Within rev-vdW-DF2, the band of the rock of CH3 bonded to Si (mixed with the torsion of OH bonded to Si; the 2nd highest in wavenumber of 3 such; one mode per cell) at the reacting site after the step O-H* + SiMe3(OMe) → O-SiMe2(OMe)* + CH4 on amorphous SiO2 with 4.1 OH per nm² (1.5 nm² cell) (remark: such values missed their lab check in r2SCAN+rVV10; one small patch, and a learned potential made the glass; the product may have lower forms) is found to have a harmonic wavenumber of 736 cm-1.
Within r2SCAN meta-GGA, N on O's site next to Si on Hf's site in HfO2 (Pca21) (charge +1, at a 3-fold site of O, C1 symmetry, local vibrational mode: the 2nd highest of 3, mainly a stretch of O-Si) (remark: its lab check passed, but had no case like this) is found to have a harmonic wavenumber of 870 cm-1, a harmonic wavenumber (³⁰Si in place of ²⁸Si at the defect's Si) of 864 cm-1 and a harmonic wavenumber (¹⁸O in place of ¹⁶O at an O 1.66 Å from the defect's Si) of 848 cm-1.
A defect pair of phosphorus on the silicon site and silicon on the hafnium site (PSi–SiHf) in zircon-type HfSiO4 (charge -1, C1 symmetry, local vibrational mode: the only one, mainly a stretch of O-P) was studied in r2SCAN meta-GGA (remark: its lab check passed, but had no case like this; may lie within the host's longitudinal optical band), where its harmonic wavenumber equals 1177 cm-1 and its harmonic wavenumber (¹⁸O in place of ¹⁶O at an O 1.50 Å from the defect's P) equals 1155 cm-1.
Within GGA-PBEsol, the band of the bend of CH bonded to two C and Mo (the 6th highest in wavenumber of 6 such; 2 modes per cell) at the reacting site after the step aniline → NHPh* + H* (aniline dissociates at a bond to H) on pristine Mo(110) (1.1 nm² per periodic cell) (remark: such values missed their lab check in r2SCAN+rVV10; the product may have lower forms) is found to have a harmonic wavenumber (intensity-weighted mean) of 683 cm-1.